Calculated properties

Compound  System  Theory  Remark  Result
amorphous InGaZnO₄ (a-InGaZnO₄)  O atom (bonded to 1 Ga and 2 Zn; 3.71 Å from the defect) at interstitial H (charge -1; as a hydroxyl; nearest metals Zn at 2.4 Å, Zn at 2.4 Å, Zn at 2.5 Å, In at 2.7 Å and Ga at 2.8 Å)  r2SCAN meta-GGA  such values missed their lab check; a learned potential made the glass; metals trap two of the electrons, and in HSE06 such forms are almost never as stable as charge +1; includes a lasting rearrangement of the glass  ¹⁷O quadrupolar coupling constant C_Q 4.51 MHz; η (EFG) 0.22
amorphous oxide with a metal composition of In:Ga:Zn = 1:1:2  O atom (bonded to 1 In, 1 Ga and 2 Zn at 1.89 to 2.15 Å), defect-free, quenched sample 2  HSE06 on r2SCAN geometries  such values missed their lab check; a learned potential made the glass  ¹⁷O quadrupolar coupling constant C_Q 2.52 MHz
amorphous In-Ga-Zn oxide (In:Ga:Zn = 5:1:3)  O atom (bonded to 3 In and 1 Zn; 3.18 Å from the defect) at an O vacancy (charge 0; the missing O was bonded to 3 In and 1 Zn; nearest metals In at 1.7 Å, In at 1.8 Å, In at 2.7 Å, Zn at 2.7 Å and In at 3.6 Å)  LAK on r2SCAN geometries  such values missed their lab check; a learned potential made the glass  ¹⁷O quadrupolar coupling constant C_Q 3.08 MHz
amorphous In-Ga-Zn oxide (In:Ga:Zn = 5:1:6)  O atom (bonded to 3 In and 1 Zn; 3.84 Å from the defect) at an O vacancy holding one H (charge -1; as H on metal; the missing O was bonded to 1 In, 1 Ga and 2 Zn; nearest metals Zn at 1.9 Å, Ga at 1.9 Å, In at 2.2 Å, Zn at 2.3 Å and Zn at 3.4 Å)  LAK on r2SCAN geometries  such values missed their lab check; a learned potential made the glass; it may ionize in a larger cell; metals trap two of the electrons, and in HSE06 such forms are almost never as stable as charge +1  ¹⁷O quadrupolar coupling constant C_Q -3.28 MHz
amorphous In-Ga-Zn oxide (In:Ga:Zn = 2:1:1)  O atom (bonded to 1 In and 2 Ga; 3.60 Å from the defect) at an O vacancy holding one H (charge -1; as H on metal; the missing O was bonded to 3 In and 1 Zn; nearest metals Ga at 1.6 Å, In at 1.7 Å, In at 2.4 Å, Zn at 3.0 Å and In at 3.6 Å)  HSE06 on r2SCAN geometries  such values missed their lab check; a learned potential made the glass; metals trap two of the electrons, and in HSE06 such forms are almost never as stable as charge +1  ¹⁷O quadrupolar coupling constant C_Q 6.21 MHz
amorphous oxide with a metal composition of In:Ga:Zn = 2:1:2  O atom (bonded to 2 In, 1 Ga and 1 Zn; to 2 In and 1 Ga without the defect; 3.84 Å from the defect) at interstitial H (charge -1; as a hydroxyl; nearest metals Ga at 2.3 Å, In at 2.4 Å, Zn at 2.7 Å, In at 2.7 Å and Zn at 2.8 Å)  LAK on r2SCAN geometries  such values missed their lab check; a learned potential made the glass; it may ionize in a larger cell; metals trap two of the electrons, and in HSE06 such forms are almost never as stable as charge +1; the sign means little, as η is near 1  ¹⁷O quadrupolar coupling constant C_Q -2.05 MHz
amorphous oxide with a metal composition of In:Ga:Zn = 2:2:1  O atom (bonded to 1 Ga and 2 Zn at 1.83 to 1.93 Å), defect-free, quenched sample 7  LAK on r2SCAN geometries  such values missed their lab check; a learned potential made the glass  ¹⁷O quadrupolar coupling constant C_Q 4.47 MHz
amorphous In-Ga-Zn oxide (In:Ga:Zn = 3:1:1)  O atom (bonded to 3 In at 2.03 to 2.15 Å), defect-free, quenched sample 4  r2SCAN meta-GGA  such values missed their lab check; a learned potential made the glass  ¹⁷O quadrupolar coupling constant C_Q 5.39 MHz; η (EFG) 0.54
amorphous oxide with a metal composition of In:Ga:Zn = 1:2:1  O atom (bonded to 2 In and 2 Ga at 1.87 to 2.48 Å), defect-free, quenched sample 1  HSE06 on r2SCAN geometries  such values missed their lab check; a learned potential made the glass  ¹⁷O quadrupolar coupling constant C_Q 2.83 MHz